Task: estimate the G0W0@ωB97X-D3(BJ)//ωB97X-D3(BJ) result for gaseous Cr(CO)5(OH2) (name: aquapentacarbonylchromium) (remark: not checked against measurements).
Answer: electron binding energy of occupied level 13, numbered downward from the highest with degenerate levels taken together 19.2 eV, electron binding energy of occupied level 14, numbered downward from the highest with degenerate levels taken together 20.4 eV, electron binding energy of occupied level 15, numbered downward from the highest with degenerate levels taken together 33.8 eV and electron binding energy of occupied level 16, numbered downward from the highest with degenerate levels taken together 34.4 eV

Q: What does G0W0@ωB97X-D3(BJ)//ωB97X-D3(BJ) give for gaseous Ge(dmamp) (name: (1-dimethylamino-2-methyl-2-propoxo)germanium) (remark: not checked against measurements)?
A: The electron binding energy of occupied level 13, numbered downward from the highest with degenerate levels taken together is 13.9 eV, the electron binding energy of occupied level 14, numbered downward from the highest with degenerate levels taken together is 14.1 eV, the electron binding energy of occupied level 15, numbered downward from the highest with degenerate levels taken together is 14.4 eV, the electron binding energy of occupied level 16, numbered downward from the highest with degenerate levels taken together is 14.8 eV, the electron binding energy of occupied level 17, numbered downward from the highest with degenerate levels taken together is 15.4 eV and the electron binding energy of occupied level 18, numbered downward from the highest with degenerate levels taken together is 16.8 eV.

Q: What does G0W0@ωB97X-D3(BJ)//ωB97X-D3(BJ) give for gaseous Hf(NMe2)3(OSiH3) (name: tris(dimethylamido)(siloxo)hafnium) (remark: not checked against measurements)?
A: The electron binding energy of occupied level 13, numbered downward from the highest with degenerate levels taken together is 22.8 eV, the electron binding energy of occupied level 14, numbered downward from the highest with degenerate levels taken together is 27.0 eV and the electron binding energy of occupied level 15, numbered downward from the highest with degenerate levels taken together is 28.8 eV.

Q: What does G0W0@ωB97X-D3(BJ)//ωB97X-D3(BJ) give for gaseous IrO2Br2 (name: dibromodioxoiridium) (remark: not checked against measurements)?
A: The electron binding energy of occupied level 13, numbered downward from the highest with degenerate levels taken together is 13.3 eV, the electron binding energy of occupied level 14, numbered downward from the highest with degenerate levels taken together is 14.1 eV, the electron binding energy of occupied level 15, numbered downward from the highest with degenerate levels taken together is 14.9 eV, the electron binding energy of occupied level 16, numbered downward from the highest with degenerate levels taken together is 15.1 eV, the electron binding energy of occupied level 17, numbered downward from the highest with degenerate levels taken together is 15.3 eV and the electron binding energy of occupied level 18, numbered downward from the highest with degenerate levels taken together is 16.1 eV.

Task: estimate the G0W0@ωB97X-D3(BJ)//ωB97X-D3(BJ) result for gaseous As(vinyl)2 (name: divinylarsenic) (remark: not checked against measurements).
Answer: electron binding energy of occupied level 13, numbered downward from the highest with degenerate levels taken together 17.8 eV, electron binding energy of occupied level 14, numbered downward from the highest with degenerate levels taken together 18.8 eV, electron binding energy of occupied level 15, numbered downward from the highest with degenerate levels taken together 20.4 eV, electron binding energy of occupied level 16, numbered downward from the highest with degenerate levels taken together 24.3 eV and electron binding energy of occupied level 17, numbered downward from the highest with degenerate levels taken together 24.6 eV

Q: What does G0W0@ωB97X-D3(BJ)//ωB97X-D3(BJ) give for gaseous S(NEtMe)2 (name: bis(ethylmethylamido)sulfur)?
A: The electron binding energy of occupied level 13, numbered downward from the highest with degenerate levels taken together is 15.3 eV, the electron binding energy of occupied level 14, numbered downward from the highest with degenerate levels taken together is 15.8 eV, the electron binding energy of occupied level 15, numbered downward from the highest with degenerate levels taken together is 16.1 eV, the electron binding energy of occupied level 16, numbered downward from the highest with degenerate levels taken together is 16.5 eV, the electron binding energy of occupied level 17, numbered downward from the highest with degenerate levels taken together is 18.5 eV and the electron binding energy of occupied level 18, numbered downward from the highest with degenerate levels taken together is 19.9 eV.

Task: estimate the G0W0@ωB97X-D3(BJ)//ωB97X-D3(BJ) result for gaseous RuF3(OH) (name: trifluoro(hydroxo)ruthenium) (remark: not checked against measurements; a ground state's spin is unsure).
Answer: electron binding energy of occupied level 13, numbered downward from the highest with degenerate levels taken together 16.2 eV, electron binding energy of occupied level 14, numbered downward from the highest with degenerate levels taken together 16.9 eV, electron binding energy of occupied level 15, numbered downward from the highest with degenerate levels taken together 17.2 eV, electron binding energy of occupied level 16, numbered downward from the highest with degenerate levels taken together 17.5 eV, electron binding energy of occupied level 17, numbered downward from the highest with degenerate levels taken together 18.2 eV and electron binding energy of occupied level 18, numbered downward from the highest with degenerate levels taken together 18.4 eV

Q: What does G0W0@ωB97X-D3(BJ)//ωB97X-D3(BJ) give for gaseous SnMe2I (name: iododimethyltin) (remark: not checked against measurements)?
A: The electron binding energy of occupied level 13, numbered downward from the highest with degenerate levels taken together is 20.7 eV, the electron binding energy of occupied level 14, numbered downward from the highest with degenerate levels taken together is 22.3 eV and the electron binding energy of occupied level 15, numbered downward from the highest with degenerate levels taken together is 22.6 eV.